Relaxed structures from a DFT study of an O vacancy near the interface of amorphous HfO2 on amorphous SiO2

They can include metastable forms and reference structures, such as a clean host or a free molecule. Learned potentials proposed many of the starting structures, and made any amorphous part.

A reaction's end (HHf40O149Si35, charge +1), relaxed in r2SCAN:
225
Lattice="11 0 0 0 11 0 0 0 24.3671" pbc="T T T"
O 7.005 3.626 0.075
Si 8.002 2.341 0.186
Hf 8.017 7.335 0.185
Hf 3.317 10.49 0.195
H 4.048 1.861 0.509
O 1.119 3.296 0.576
O 0.987 8.727 0.736
O 7.069 1.212 0.946
Hf 4.391 7.452 0.897
O 9.295 2.783 1.104
Hf 10.533 4.591 1.135
O 6.251 8.028 1.248
O 1.826 0.329 1.272
O 4.214 1.228 1.275
O 8.983 8.688 1.445
O 8.675 5.809 1.517
Hf 7.259 10.095 1.473
Hf 10.919 10.512 1.494
O 3.596 9.305 1.808
O 9.048 0.119 2.009
Hf 2.257 2.232 2.013
O 0.635 5.851 2.258
O 3.418 6.706 2.467
O 4.144 3.381 2.591
Hf 5.665 1.976 2.758
O 0.178 1.299 2.854
O 5.632 10.845 2.882
O 7.363 3.017 2.974
O 0.174 9.162 3.041
Hf 9.24 1.882 3.116
Hf 1.52 7.572 3.138
O 9.8 4.11 3.238
Hf 7.894 4.98 3.259
O 7.48 9.256 3.343
O 1.466 3.438 3.399
Hf 9.269 8.345 3.444
O 5.975 5.529 3.624
Hf 3.614 10.336 3.559
Hf 4.011 5.126 3.722
O 2.692 1.07 3.787
Hf 0.372 4.962 4.343
O 8.304 6.722 4.343
O 8.139 0.637 4.354
O 10.868 7.082 4.359
O 2.709 8.714 4.4
O 2.166 5.966 4.583
O 5.476 1.666 4.713
Hf 6.568 10.223 4.867
Hf 1.179 1.943 4.977
O 10.048 2.291 5.139
O 3.878 3.866 5.319
O 9.311 9.124 5.335
O 4.571 10.204 5.254
O 7.665 4.456 5.45
O 6.102 8.229 5.428
O 4.482 6.282 5.573
O 0.333 0.136 5.67
Hf 6.559 6.279 5.719
O 1.274 3.838 5.813
O 10.187 5.296 6.031
Hf 9.22 0.302 6.051
Hf 9.844 7.302 6.218
Hf 4.103 8.355 6.164
Hf 4.484 2.209 6.37
O 2.452 1.623 6.588
Hf 9.108 3.59 6.582
Hf 2.745 5.133 6.6
O 7.294 10.644 6.682
O 8.397 1.806 7.126
O 8.06 6.843 7.067
O 0.479 8.017 7.116
Hf 0.828 10.059 7.256
O 3.136 7.005 7.436
O 2.779 9.702 7.352
O 4.904 0.556 7.544
O 5.951 2.889 7.608
O 9.802 10.325 7.757
O 3.442 3.67 7.93
O 5.087 8.718 7.89
O 0 3.038 7.987
O 1.265 5.481 8.031
O 5.856 5.779 8.052
Hf 6.79 0.977 8.241
Hf 1.833 2.237 8.502
O 8.801 4.245 8.464
O 0.89 0.464 8.692
Hf 1.681 7.396 8.807
Hf 7.807 6.039 8.947
Hf 4.041 10.331 8.961
Hf 5.13 4.008 9.248
Hf 10.824 4.612 9.235
O 9.809 6.486 9.246
Hf 4.921 7.357 9.357
O 3.333 1.257 9.497
O 8.447 1.131 9.643
O 0.437 8.936 9.552
O 6.109 10.431 9.586
O 3.199 8.47 9.661
Hf 10.089 10.809 9.738
O 6.954 7.59 9.821
O 3.816 5.766 9.903
O 5.979 2.195 10.051
O 6.886 4.632 10.191
O 1.396 3.511 10.252
O 1.087 6.264 10.505
Hf 7.977 2.911 10.597
O 9.071 9.264 10.643
O 9.849 3.689 10.887
Hf 10.425 7.678 10.895
O 4.005 3.625 11.004
Hf 7.067 9.346 11.01
O 10.841 0.888 11.152
O 5.135 8.313 11.296
O 3.909 10.564 11.261
Hf 4.205 1.652 11.395
Hf 2.604 5.048 11.451
Hf 0.286 2.604 11.9
O 9.015 6.631 11.912
O 7.365 10.899 12.149
Si 4.201 9.291 12.217
O 2.382 1.876 12.332
O 7.851 2.443 12.457
O 0.367 7.978 12.565
O 5.438 1.546 12.91
O 1.067 4.347 12.946
O 3.514 5.903 12.975
O 7.291 8.203 12.978
O 2.961 8.68 13.047
Si 7.008 1.18 13.058
Si 8.431 7.056 13.337
O 5.253 9.736 13.405
Si 1.875 1.428 13.846
O 0.345 1.909 13.779
O 2.026 10.86 14.011
Si 0.087 7.653 14.115
O 9.684 4.168 14.233
O 7.744 5.867 14.179
Si 6.195 8.66 14.155
O 9.482 7.819 14.313
Si 0.277 4.591 14.398
Si 4.344 6.035 14.351
O 5.383 7.301 14.4
Si 2.348 9.353 14.407
O 7.465 0.894 14.579
O 5.09 4.606 14.579
O 0.466 6.174 14.593
O 2.822 2.184 14.89
O 1.002 8.669 14.961
Si 8.442 4.748 15.134
O 7.081 9.362 15.31
O 3.434 9.31 15.603
O 7.25 3.802 15.729
O 3.476 6.288 15.715
O 0.751 3.929 15.79
Si 7.676 10.841 15.765
Si 5.63 3.915 15.951
O 4.966 2.466 16.276
O 9.21 10.914 16.313
Si 3.413 2.019 16.385
O 9.194 5.408 16.402
O 0.305 1.495 16.828
O 3.096 0.532 16.91
O 6.795 0.268 17.038
Si 0.915 3 17.098
Si 3.357 9.96 17.084
O 5.104 4.852 17.188
Si 4.213 6.221 17.167
O 2.516 2.955 17.363
O 5.308 7.393 17.409
Si 10.037 0.704 17.474
O 4.732 9.869 17.852
Si 8.959 5.744 17.957
O 2.341 9.089 17.995
O 7.634 6.591 18.108
Si 6.17 10.396 18.224
O 9.172 1.851 18.265
O 3.102 6.49 18.317
O 0.177 3.533 18.448
O 10.21 6.603 18.495
Si 6.449 7.533 18.55
O 7.012 9.055 18.579
O 10.485 10.658 18.637
O 8.735 4.394 18.811
Si 2.606 7.871 19.044
Si 9.721 3.155 19.077
O 6.047 0.341 19.504
O 1.249 7.559 19.809
Si 10.687 7.248 19.886
O 5.917 7.061 20.014
Si 9.979 10.245 20.123
O 3.67 8.353 20.188
O 9.925 8.637 20.231
O 8.511 10.838 20.416
Si 7.104 0.569 20.676
O 9.741 2.916 20.699
O 7.266 2.155 20.831
O 10.422 6.178 21.085
Si 4.762 7.525 21.053
O 10.981 10.876 21.243
Si 8.431 2.894 21.662
O 3.979 6.277 21.727
O 6.445 10.977 22.015
O 7.879 4.358 22.073
O 5.481 8.482 22.174
O 5.234 4.179 22.613
Si 0.528 0.274 22.696
O 1.214 1.748 22.702
Si 10.558 6.527 22.656
O 0.961 7.402 22.741
O 2.591 4.111 22.763
Si 3.904 5.091 22.844
Si 6.189 9.717 22.946
O 1.781 10.13 23.005
O 8.61 2.05 23.062
O 9.358 7.452 23.145
Si 6.694 4.604 23.164
Si 2.143 2.776 23.633
O 6.72 6.127 23.639
Si 1.598 8.537 23.631
O 10.617 5.268 23.675
O 3.219 8.418 23.849
O 7.509 9.334 23.813
O 10.562 10.994 23.937
O 5.246 10.268 24.156
O 3.986 5.781 24.305

A reaction's end (HHf40O149Si35, charge +1), relaxed in r2SCAN:
225
Lattice="11 0 0 0 11 0 0 0 24.3671" pbc="T T T"
O 6.985 3.657 0.063
Si 7.977 2.365 0.177
Hf 7.986 7.348 0.169
Hf 3.254 10.468 0.358
O 1.241 3.322 0.576
O 1.009 8.857 0.649
O 7.009 1.239 0.913
Hf 4.352 7.427 0.904
O 1.632 0.51 0.985
O 9.281 2.799 1.089
Hf 10.538 4.622 1.163
O 6.207 8.013 1.238
O 9.027 8.693 1.389
Hf 10.866 10.52 1.405
O 8.686 5.814 1.5
Hf 7.281 10.092 1.484
O 3.941 0.897 1.762
O 3.474 9.228 1.919
O 9.01 0.147 1.959
Hf 2.218 2.133 2.123
O 0.618 5.875 2.281
O 4.108 3.358 2.519
O 3.412 6.656 2.479
Hf 5.629 1.944 2.666
O 0.146 1.306 2.823
O 5.81 10.787 2.911
O 7.348 2.992 2.981
O 0.203 9.167 2.982
Hf 9.221 1.881 3.118
O 9.8 4.105 3.236
Hf 1.615 7.634 3.22
Hf 7.885 4.965 3.254
O 7.54 9.132 3.291
O 1.45 3.426 3.446
Hf 9.339 8.286 3.393
O 5.964 5.484 3.638
Hf 3.754 10.463 3.554
Hf 4.002 5.073 3.71
O 2.502 0.972 3.891
Hf 0.368 4.989 4.349
O 8.362 6.666 4.33
O 8.169 0.585 4.354
O 10.925 7.124 4.401
O 2.775 8.767 4.445
O 5.269 1.667 4.585
O 2.179 5.971 4.594
Hf 6.688 10.064 4.863
Hf 1.124 1.958 5.052
O 10.017 2.296 5.15
O 3.845 3.855 5.32
O 9.254 9.104 5.298
O 4.7 10.174 5.253
O 6.141 8.141 5.441
O 7.662 4.42 5.452
O 4.474 6.257 5.586
O 0.298 0.138 5.712
O 1.255 3.872 5.84
Hf 6.54 6.197 5.762
O 10.174 5.307 6.03
Hf 9.209 0.307 6.074
Hf 4.119 8.348 6.147
Hf 9.825 7.314 6.215
Hf 4.453 2.191 6.353
O 2.43 1.632 6.623
Hf 9.114 3.594 6.597
Hf 2.742 5.139 6.606
O 7.297 10.631 6.695
O 8.383 1.813 7.134
O 8.059 6.816 7.074
O 0.464 8.02 7.124
O 2.78 9.71 7.348
Hf 0.824 10.057 7.282
O 3.134 7.016 7.437
O 4.891 0.554 7.536
O 5.931 2.883 7.571
O 9.788 10.299 7.77
O 3.433 3.669 7.934
O 5.088 8.722 7.89
O 10.991 3.043 7.991
O 1.262 5.486 8.046
O 5.86 5.767 8.028
Hf 6.774 0.973 8.232
Hf 1.825 2.241 8.532
O 8.794 4.239 8.485
O 0.87 0.473 8.709
Hf 1.676 7.397 8.806
Hf 7.809 6.043 8.959
Hf 4.037 10.325 8.954
Hf 5.122 4 9.233
Hf 10.819 4.619 9.245
O 9.805 6.487 9.258
Hf 4.914 7.357 9.35
O 3.328 1.253 9.497
O 8.438 1.134 9.639
O 0.439 8.94 9.558
O 6.103 10.436 9.587
O 3.196 8.469 9.662
Hf 10.071 10.816 9.745
O 6.945 7.594 9.815
O 3.815 5.763 9.896
O 5.974 2.199 10.03
O 6.87 4.638 10.187
O 1.385 3.516 10.264
O 1.087 6.269 10.514
Hf 7.973 2.92 10.581
O 9.064 9.263 10.648
O 9.842 3.7 10.896
Hf 10.426 7.685 10.901
O 3.997 3.621 10.994
Hf 7.059 9.349 11.009
O 10.822 0.897 11.162
O 5.13 8.312 11.291
O 3.898 10.563 11.257
Hf 4.191 1.65 11.392
Hf 2.604 5.051 11.45
Hf 0.27 2.61 11.913
O 9.013 6.637 11.914
O 7.363 10.903 12.146
Si 4.193 9.29 12.21
O 2.372 1.877 12.331
O 7.844 2.45 12.443
O 0.362 7.986 12.573
O 5.432 1.552 12.897
Si 7.002 1.189 13.046
O 1.067 4.35 12.954
O 3.516 5.905 12.971
O 7.288 8.21 12.979
O 2.955 8.678 13.043
Si 8.427 7.063 13.337
O 5.247 9.74 13.395
Si 1.87 1.43 13.847
O 0.341 1.911 13.789
O 2.023 10.861 14.008
Si 0.082 7.659 14.122
O 9.684 4.173 14.238
O 7.74 5.87 14.176
Si 6.189 8.669 14.151
Si 4.345 6.04 14.348
O 9.477 7.822 14.319
Si 0.277 4.597 14.405
O 5.38 7.308 14.398
Si 2.346 9.355 14.403
O 7.447 0.913 14.572
O 5.093 4.613 14.577
O 0.465 6.18 14.601
O 2.821 2.188 14.886
O 1.001 8.674 14.966
Si 8.44 4.756 15.134
O 7.069 9.379 15.305
O 3.44 9.314 15.592
O 7.25 3.808 15.732
O 3.476 6.292 15.711
O 0.748 3.933 15.797
Si 7.665 10.859 15.756
Si 5.631 3.92 15.95
O 4.968 2.47 16.27
O 9.203 10.937 16.286
Si 3.415 2.023 16.38
O 9.186 5.426 16.402
O 0.309 1.494 16.829
O 3.102 0.536 16.903
O 6.794 0.285 17.038
Si 0.918 2.999 17.101
Si 3.361 9.964 17.072
O 5.1 4.854 17.188
Si 4.213 6.226 17.164
O 2.519 2.956 17.361
O 5.312 7.395 17.402
Si 10.032 0.702 17.46
O 4.737 9.868 17.841
Si 8.953 5.745 17.96
O 2.334 9.096 17.974
O 7.621 6.577 18.131
Si 6.173 10.4 18.216
O 9.181 1.845 18.273
O 3.104 6.5 18.314
O 0.185 3.529 18.455
O 10.199 6.607 18.501
Si 6.449 7.545 18.546
O 7.028 9.061 18.548
O 10.454 10.624 18.601
O 8.737 4.386 18.801
Si 2.598 7.884 19.029
Si 9.726 3.153 19.078
O 6.044 0.321 19.511
O 1.244 7.562 19.795
Si 10.685 7.248 19.89
O 5.908 7.109 20.018
Si 9.974 10.245 20.104
O 3.651 8.387 20.17
O 9.928 8.638 20.249
O 8.509 10.833 20.423
Si 7.104 0.572 20.677
O 9.741 2.933 20.705
O 7.272 2.163 20.796
Si 4.748 7.58 21.044
O 10.434 6.171 21.087
O 0.006 10.916 21.17
Si 8.416 2.909 21.648
O 3.969 6.324 21.716
O 6.444 0.025 22.032
O 7.85 4.37 22.05
O 5.441 8.545 22.166
O 5.203 4.197 22.587
Si 0.521 0.262 22.651
O 1.167 1.776 22.685
O 2.552 4.17 22.682
Si 10.569 6.528 22.658
O 0.957 7.428 22.724
Si 3.89 5.13 22.811
O 1.806 10.164 22.926
Si 6.117 9.782 22.963
O 8.583 2.075 23.053
Si 6.668 4.619 23.143
O 9.34 7.417 23.143
Si 1.99 2.9 23.52
O 6.688 6.144 23.613
Si 1.617 8.593 23.558
O 10.67 5.269 23.682
O 7.429 9.352 23.829
O 10.487 10.95 23.826
O 3.219 8.422 23.865
H 3.213 2.196 24.041
O 5.144 10.359 24.136
O 3.944 5.766 24.293

A reaction's end (HHf40O149Si35, charge +1), relaxed in r2SCAN:
225
Lattice="11 0 0 0 11 0 0 0 24.3671" pbc="T T T"
O 7.288 3.881 0.134
Si 8.08 2.451 0.205
Hf 8.047 7.502 0.173
Hf 3.398 10.7 0.227
H 1.023 0.961 0.441
O 1.451 3.274 0.492
O 1.001 8.835 0.775
O 6.975 1.411 0.874
Hf 4.355 7.557 0.914
O 1.603 0.585 1.135
O 9.424 2.773 1.115
O 6.206 8.159 1.135
Hf 10.898 4.4 1.209
O 9.102 8.937 1.327
Hf 7.216 10.194 1.421
Hf 10.688 10.441 1.567
O 4.053 0.974 1.743
O 3.556 9.423 1.835
O 8.869 0.274 1.918
O 8.55 6.412 1.912
Hf 2.529 2.361 2.046
O 0.699 5.888 2.262
O 4.196 3.488 2.507
O 3.421 6.779 2.498
Hf 5.707 1.997 2.69
O 5.86 10.851 2.909
O 7.355 3.085 2.997
O 10.961 1.025 3.068
O 0.062 9.106 3.062
Hf 9.183 1.908 3.165
O 1.251 3.396 3.193
O 9.774 4.198 3.171
Hf 1.535 7.652 3.213
O 7.492 9.092 3.187
Hf 7.878 5.06 3.332
Hf 9.204 8.106 3.262
Hf 3.781 10.533 3.516
Hf 4.032 5.223 3.746
O 5.969 5.585 3.672
O 2.528 1.086 3.767
Hf 0.331 4.988 4.345
O 8.109 0.602 4.359
O 10.843 7.069 4.365
O 2.744 8.836 4.376
O 8.289 6.67 4.546
O 5.214 1.699 4.566
O 2.139 5.994 4.589
Hf 6.728 9.985 4.837
Hf 1.053 1.871 4.927
O 9.972 2.334 5.145
O 9.111 9.074 5.246
O 4.734 10.159 5.201
O 3.838 3.889 5.274
O 7.615 4.409 5.497
O 6.115 8.113 5.467
O 4.434 6.277 5.588
O 0.26 0.12 5.719
O 1.266 3.81 5.7
Hf 6.523 6.186 5.868
O 10.153 5.286 6.037
Hf 9.17 0.28 6.061
Hf 4.084 8.374 6.117
Hf 9.738 7.33 6.174
Hf 4.401 2.205 6.331
O 2.385 1.61 6.555
Hf 9.092 3.588 6.621
Hf 2.703 5.131 6.574
O 7.265 10.61 6.686
O 8.361 1.791 7.126
O 0.422 8.002 7.083
O 8.045 6.815 7.16
O 2.752 9.711 7.314
Hf 0.787 10.027 7.279
O 3.089 7.011 7.403
O 4.849 0.549 7.506
O 5.895 2.872 7.559
O 9.748 10.259 7.749
O 3.4 3.651 7.891
O 5.049 8.705 7.871
O 10.971 3.046 7.952
O 1.233 5.455 8.014
O 5.842 5.75 8.027
Hf 6.734 0.955 8.199
Hf 1.794 2.212 8.469
O 8.763 4.204 8.524
O 0.822 0.461 8.693
Hf 1.636 7.368 8.769
Hf 4.003 10.315 8.93
Hf 7.801 6.024 9.02
Hf 5.093 3.981 9.219
Hf 10.808 4.591 9.25
O 9.792 6.448 9.297
Hf 4.874 7.347 9.34
O 3.291 1.24 9.474
O 0.409 8.916 9.528
O 8.405 1.106 9.618
O 3.154 8.453 9.632
O 6.061 10.421 9.565
Hf 10.026 10.793 9.728
O 6.901 7.579 9.82
O 3.791 5.74 9.876
O 5.944 2.178 10.013
O 1.37 3.48 10.237
O 6.826 4.614 10.199
O 1.076 6.242 10.493
Hf 7.957 2.902 10.55
O 9.036 9.231 10.633
O 9.835 3.656 10.89
Hf 10.42 7.672 10.901
O 3.972 3.602 10.981
Hf 7.027 9.337 10.991
O 10.787 0.846 11.162
O 3.864 10.548 11.248
O 5.091 8.3 11.28
Hf 4.183 1.63 11.368
Hf 2.582 5.028 11.441
Hf 0.27 2.56 11.891
O 9.01 6.614 11.92
O 7.349 10.895 12.11
Si 4.17 9.283 12.207
O 2.365 1.85 12.323
O 7.827 2.442 12.413
O 0.377 7.965 12.563
O 5.422 1.531 12.881
O 1.035 4.327 12.929
Si 6.996 1.178 13.017
O 3.488 5.878 12.973
O 7.278 8.192 12.955
O 2.953 8.667 13.066
Si 8.426 7.06 13.339
O 5.244 9.733 13.376
Si 1.87 1.414 13.845
O 0.337 1.886 13.777
O 2.029 10.848 14.033
Si 0.087 7.645 14.113
Si 6.18 8.652 14.126
O 9.659 4.17 14.249
O 7.744 5.893 14.216
Si 4.326 6.03 14.344
O 9.484 7.835 14.3
Si 0.257 4.577 14.384
O 5.361 7.299 14.37
Si 2.35 9.342 14.428
O 7.485 0.887 14.528
O 5.085 4.612 14.584
O 0.452 6.159 14.587
O 2.822 2.18 14.879
O 1.003 8.651 14.971
Si 8.44 4.767 15.166
O 7.074 9.352 15.275
O 3.436 9.299 15.627
O 3.476 6.299 15.717
Si 7.658 10.836 15.72
O 7.244 3.822 15.754
O 0.739 3.897 15.765
Si 5.624 3.931 15.962
O 4.956 2.484 16.282
O 9.175 10.895 16.314
Si 3.409 2.022 16.377
O 9.202 5.415 16.439
O 0.29 1.46 16.83
O 6.72 0.284 16.943
O 3.11 0.533 16.903
Si 0.896 2.974 17.076
Si 3.355 9.963 17.104
O 5.099 4.87 17.198
Si 4.223 6.248 17.167
O 2.494 2.942 17.353
O 5.337 7.408 17.389
Si 10.018 0.667 17.474
O 4.715 9.872 17.907
Si 8.957 5.722 18.002
O 2.325 9.108 18.017
O 7.659 6.612 18.143
Si 6.168 10.433 18.176
O 9.159 1.813 18.272
O 3.122 6.527 18.323
O 0.149 3.523 18.412
Si 6.477 7.585 18.527
O 7.046 9.107 18.503
O 10.213 6.521 18.614
O 10.45 10.605 18.632
O 8.696 4.349 18.812
Si 9.71 3.127 19.063
Si 2.601 7.89 19.065
O 6.099 0.422 19.425
O 1.251 7.565 19.835
O 5.951 7.175 20.009
Si 10.703 7.212 19.978
Si 9.955 10.208 20.127
O 3.654 8.372 20.215
O 9.911 8.601 20.279
O 8.497 10.817 20.435
Si 7.115 0.615 20.635
O 9.792 2.894 20.684
O 7.316 2.193 20.813
Si 4.785 7.577 21.055
O 10.523 6.175 21.223
O 10.96 10.86 21.235
Si 8.485 2.921 21.649
O 4.086 6.273 21.711
O 6.381 0.043 21.941
O 7.995 4.413 22.022
O 5.456 8.554 22.189
O 1.225 1.782 22.638
Si 0.527 0.302 22.662
O 2.816 4.043 22.724
O 5.409 4.236 22.695
Si 10.693 6.526 22.795
Si 4.051 5.116 22.856
O 1.093 7.406 22.86
Si 6.176 9.806 22.909
O 1.788 10.209 23.017
O 8.625 2.108 23.069
Si 6.876 4.724 23.157
O 9.514 7.48 23.271
Si 2.384 2.642 23.485
O 6.881 6.265 23.541
Si 1.647 8.642 23.689
O 7.522 9.437 23.739
O 10.714 5.262 23.832
O 3.27 8.574 23.882
O 10.601 0.122 23.962
O 5.285 10.428 24.143
O 4.056 5.87 24.292

A reaction's end (HHf40O149Si35, charge +1), relaxed in HSE06:
225
Lattice="11 0 0 0 11 0 0 0 24.3671" pbc="T T T"
O 6.965 3.634 0.061
Si 7.97 2.358 0.177
Hf 7.964 7.338 0.168
Hf 3.249 10.473 0.35
O 1.229 3.331 0.572
O 1.028 8.902 0.639
O 7.017 1.231 0.923
Hf 4.337 7.43 0.898
O 1.644 0.535 0.975
O 9.27 2.801 1.085
Hf 10.524 4.631 1.159
O 6.189 8.008 1.228
O 8.996 8.674 1.391
Hf 10.887 10.543 1.404
O 8.678 5.806 1.506
Hf 7.29 10.085 1.49
O 3.946 0.9 1.763
O 3.486 9.236 1.911
O 9.021 0.135 1.957
Hf 2.232 2.148 2.118
O 0.612 5.871 2.286
O 4.109 3.364 2.523
O 3.407 6.655 2.478
Hf 5.628 1.942 2.667
O 0.142 1.301 2.815
O 5.815 10.789 2.912
O 7.348 2.989 2.987
O 0.199 9.154 2.961
Hf 9.219 1.875 3.11
O 9.8 4.098 3.229
Hf 1.616 7.63 3.231
Hf 7.889 4.957 3.269
O 7.536 9.129 3.295
O 1.446 3.418 3.444
Hf 9.339 8.289 3.391
Hf 3.759 10.468 3.548
Hf 4.008 5.081 3.719
O 5.971 5.485 3.653
O 2.496 0.974 3.878
Hf 0.371 4.985 4.336
O 8.366 6.671 4.332
O 8.172 0.58 4.35
O 10.927 7.125 4.395
O 2.776 8.771 4.437
O 5.245 1.661 4.578
O 2.18 5.968 4.592
Hf 6.689 10.06 4.864
Hf 1.123 1.954 5.045
O 10.016 2.292 5.144
O 4.702 10.161 5.242
O 3.849 3.862 5.325
O 9.259 9.101 5.296
O 7.674 4.427 5.451
O 6.141 8.142 5.456
O 4.475 6.261 5.584
O 0.295 0.144 5.718
O 1.254 3.87 5.83
Hf 6.544 6.202 5.762
O 10.18 5.306 6.013
Hf 9.206 0.315 6.075
Hf 4.116 8.349 6.149
Hf 9.824 7.308 6.204
Hf 4.446 2.191 6.354
O 2.427 1.636 6.622
Hf 9.129 3.598 6.597
Hf 2.736 5.136 6.605
O 7.301 10.643 6.688
O 8.382 1.823 7.131
O 8.068 6.804 7.076
O 0.456 8.024 7.122
Hf 0.817 10.058 7.283
O 3.135 7.008 7.435
O 2.772 9.698 7.353
O 4.889 0.555 7.535
O 5.922 2.878 7.573
O 9.792 10.312 7.77
O 3.431 3.666 7.934
O 5.079 8.721 7.893
O 0.003 3.05 7.999
O 1.26 5.492 8.044
O 5.864 5.768 8.037
Hf 6.771 0.977 8.231
Hf 1.828 2.241 8.534
O 8.812 4.253 8.477
O 0.872 0.473 8.709
Hf 1.676 7.401 8.797
Hf 7.812 6.039 8.961
Hf 4.037 10.321 8.951
Hf 5.126 3.997 9.235
Hf 10.826 4.624 9.254
O 9.805 6.484 9.279
Hf 4.915 7.355 9.351
O 3.329 1.25 9.503
O 8.435 1.133 9.634
O 0.438 8.94 9.554
O 6.102 10.436 9.581
O 3.199 8.463 9.66
Hf 10.076 10.822 9.745
O 6.941 7.591 9.813
O 3.831 5.756 9.906
O 5.978 2.2 10.028
O 6.88 4.626 10.178
O 1.389 3.521 10.272
O 1.095 6.272 10.507
Hf 7.976 2.91 10.586
O 9.069 9.267 10.643
O 9.845 3.69 10.892
Hf 10.43 7.689 10.903
O 3.996 3.616 10.993
Hf 7.061 9.347 11.001
O 10.819 0.906 11.159
O 5.132 8.321 11.289
O 3.904 10.562 11.259
Hf 4.19 1.647 11.396
Hf 2.613 5.053 11.45
Hf 0.277 2.612 11.917
O 9.016 6.644 11.914
O 7.362 10.893 12.143
Si 4.197 9.293 12.213
O 2.374 1.877 12.345
O 7.85 2.435 12.441
O 0.368 7.969 12.576
O 5.442 1.544 12.89
Si 7.007 1.177 13.042
O 1.059 4.351 12.962
O 3.525 5.897 12.978
O 7.29 8.204 12.973
O 2.957 8.691 13.046
Si 8.431 7.062 13.335
O 5.25 9.733 13.398
O 0.341 1.92 13.793
Si 1.863 1.428 13.855
O 1.99 10.858 14.002
Si 0.082 7.65 14.123
Si 6.196 8.664 14.145
O 7.748 5.868 14.169
O 9.682 4.171 14.261
O 9.479 7.822 14.313
Si 0.274 4.592 14.415
Si 4.354 6.039 14.351
O 5.389 7.306 14.395
Si 2.334 9.36 14.401
O 7.458 0.901 14.564
O 5.097 4.614 14.585
O 0.456 6.174 14.608
O 2.818 2.163 14.902
O 0.999 8.664 14.963
Si 8.437 4.763 15.143
O 7.084 9.372 15.291
O 3.418 9.339 15.595
O 7.247 3.818 15.739
O 3.493 6.296 15.715
Si 7.672 10.85 15.747
O 0.749 3.934 15.807
Si 5.63 3.921 15.957
O 4.962 2.474 16.275
O 9.205 10.939 16.289
Si 3.415 2.021 16.395
O 9.169 5.447 16.407
O 0.308 1.499 16.829
O 3.11 0.542 16.94
O 6.789 0.268 17.019
Si 0.918 2.998 17.108
Si 3.355 9.968 17.081
O 5.097 4.848 17.194
Si 4.223 6.224 17.167
O 2.517 2.957 17.367
O 5.331 7.378 17.408
Si 10.036 0.706 17.459
O 4.738 9.85 17.831
Si 8.959 5.749 17.969
O 2.336 9.097 17.985
O 7.635 6.579 18.172
Si 6.171 10.39 18.201
O 9.187 1.846 18.272
O 3.113 6.506 18.31
O 0.19 3.519 18.466
O 10.207 6.605 18.506
O 7.025 9.058 18.548
Si 6.454 7.543 18.558
O 10.467 10.633 18.597
O 8.749 4.383 18.792
Si 2.603 7.881 19.03
Si 9.728 3.149 19.081
O 6.049 0.324 19.486
O 1.254 7.548 19.793
Si 10.694 7.251 19.89
O 5.909 7.115 20.026
Si 9.985 10.252 20.096
O 3.651 8.38 20.175
O 9.951 8.648 20.24
O 8.515 10.829 20.399
Si 7.107 0.557 20.655
O 9.725 2.933 20.706
O 7.266 2.144 20.796
Si 4.745 7.573 21.047
O 10.433 6.187 21.093
O 0.003 10.929 21.17
Si 8.401 2.897 21.647
O 3.969 6.311 21.705
O 7.824 4.352 22.049
O 6.451 10.988 21.997
O 5.431 8.524 22.179
Si 0.527 0.275 22.645
O 5.185 4.184 22.595
O 1.176 1.784 22.679
O 2.543 4.173 22.68
Si 10.552 6.548 22.662
O 0.928 7.46 22.73
Si 3.881 5.128 22.807
O 1.81 10.179 22.91
Si 6.104 9.775 22.954
O 8.572 2.071 23.054
Si 6.65 4.599 23.145
O 9.31 7.419 23.136
Si 1.983 2.91 23.523
Si 1.613 8.617 23.547
O 6.678 6.117 23.625
O 10.663 5.297 23.689
O 7.403 9.35 23.837
O 10.503 10.967 23.825
O 3.209 8.43 23.86
H 3.208 2.221 24.059
O 5.117 10.383 24.091
O 3.931 5.775 24.281
